Calculated properties

Crystal & System & Method & Remark & Result \\
\hline
non-crystalline HfO$_{2}$ with 6.7 surface OH groups per square nanometer & reaction O-[C3H9Si]* + ZnEt2 → O-ZnEt* + [C3H9Si]Et (ZnEt2 = diethylzinc) at a full inhibitor layer of (dimethylamino)trimethylsilane (bound by SiMe3(NMe2) + H* → SiC3H9* + C2H7N; 2.5 per nm²), less one molecule per cell,, 1.19 nm² periodic slab model & HSE06-D3(BJ)//r2SCAN+rVV10 & not checked against measurements; one patch of a glass that a learned potential made & transition-state energy relative to the separated reactants 1.06 eV; activation energy from the adsorbed state 2.18 eV; reaction energy to the adsorbed products, relative to the separated reactants -0.41 eV; ΔE, separated reactants → separated products 0.11 eV \\
bare (100) face of TiN & reaction Ru(acac)2(CO)2 → C12H13O6Ru* + H* (by C-H scission, with the H going to the surface's N; Ru(acac)2(CO)2 = bis(acetylacetonato)dicarbonylruthenium) at a full inhibitor layer of butanethiol (bound by BuSH → C4H9S* + ½ H2; 5.6 per nm²), less one molecule per cell,, 1.78 nm² periodic slab model & rev-vdW-DF2//r2SCAN+rVV10 & not checked against measurements; from a constrained structure, not a true saddle; the reference layer relaxed to a lower form & transition-state energy relative to the separated reactants 4.52 eV; ΔE$_{TS}$ = E$_{TS}$(with inhibitor) − E$_{TS}$(without inhibitor), best site on each surface 6.05 eV \\
bare W(110) & reaction Ru(tmm)(CO)3 → Ru(tmm)(CO)3* (between the inhibitors; Ru(tmm)(CO)3 = tricarbonyl(trimethylenemethane)ruthenium) at a full inhibitor layer of butanal (bound by butanal → C4H7O* + ½ H2; 4.0 per nm²), less one molecule per cell,, 1.48 nm² cell & rev-vdW-DF2//r2SCAN+rVV10 & not checked against measurements; the inhibitors move aside, over an unknown barrier; the top may be a constrained point on the way into the layer; the top may be too high & transition-state energy relative to the separated reactants 0.56 eV; activation energy from the adsorbed state 1.29 eV \\
clean (111) surface of copper & reaction Ru(EtCp)2 → Ru(EtCp)* + EtCp* (Ru(EtCp)2 = bis(ethylcyclopentadienyl)ruthenium) at a full inhibitor layer of octylphosphonic acid (bound by OctPO3H2 → PC8H18O3* + ½ H2; 5.4 per nm²), 1.48 nm² periodic slab model & optB88-vdW//r2SCAN+rVV10 & not checked against measurements; a surface atom is drawn up, over an unknown barrier; from a constrained structure, not a true saddle; the inhibitors move aside, over an unknown barrier & transition-state energy relative to the separated reactants 8.32 eV; activation energy from the adsorbed state 8.96 eV \\
clean (10$\bar{1}$0) surface of ruthenium & reaction MoCl5 → MoCl4* + Cl* at a full inhibitor layer of aniline (bound by aniline → C6H6N* + ½ H2; 3.3 per nm²), 0.92 nm² periodic slab model & optB88-vdW//r2SCAN+rVV10 & not checked against measurements; its electronic state is in doubt; r2SCAN+rVV10's magnetism here may be an artefact; the inhibitors move aside, over an unknown barrier & transition-state energy relative to the separated reactants -0.85 eV; ΔE$_{TS}$ = E$_{TS}$(with inhibitor) − E$_{TS}$(without inhibitor), best site on each surface 5.73 eV; reaction energy to the adsorbed products, relative to the separated reactants -0.86 eV \\
wurtzite CoO(0001) with 5.7 bridging OH per nm² (a model of native cobalt oxide) & reaction MoO2Cl2 → MoO2Cl* + Cl* at a full inhibitor layer of butanethiol (bound by BuSH + OH* → C4H9S* + H2O; 5.7 per nm²), less one molecule per cell,, 1.40 nm² periodic slab model & r2SCAN+rVV10 & not checked against measurements; from a constrained structure, not a true saddle; the top may be a constrained point on the way into the layer & transition-state energy relative to the separated reactants -0.17 eV; ΔE$_{TS}$ = E$_{TS}$(with inhibitor) − E$_{TS}$(without inhibitor), best site on each surface 2.31 eV \\
SiOCH, modeled as methylated amorphous SiO$_{2}$ with 2.8 Si-CH$_{3}$ and 1.4 OH per nm² & reaction O-[C3H9Si]* + Al(iBu)3 → O-Al(iBu)2* + [C3H9Si]iBu (Al(iBu)3 = triisobutylaluminium) at a full inhibitor layer of (dimethylamino)trimethylsilane (bound by SiMe3(NMe2) + H* → SiC3H9* + C2H7N; 0.7 per nm²), 1.45 nm² periodic slab model & ωB97M-V//r2SCAN+rVV10 & not checked against measurements; one patch of a glass that a learned potential made; the slab may have a lower form & transition-state energy relative to the separated reactants 0.86 eV; activation energy from the adsorbed state 1.83 eV; reaction energy to the adsorbed products, relative to the separated reactants -1.31 eV; ΔE, separated reactants → separated products -0.70 eV \\
clean (110) surface of molybdenum & reaction C4H10O3P* + H2 → BuPO3H2 + H* at a full inhibitor layer of butylphosphonic acid (bound by BuPO3H2 → PC4H10O3* + ½ H2; 5.9 per nm²), 1.54 nm² periodic slab model & rev-vdW-DF2//r2SCAN+rVV10 & r2SCAN+rVV10 missed its lab check on layers' densities and losses; a higher saddle may lie on the way; a lower path may exist; other bonds change too & transition-state energy relative to the separated reactants 1.14 eV; greatest barrier out of a local minimum on the reaction path 1.43 eV \\